Formula & Space group & Theory & Formation energy [eV per atom] \\
\hline
CuRuO4 & Pnc2 & HSE06 & -0.59 \\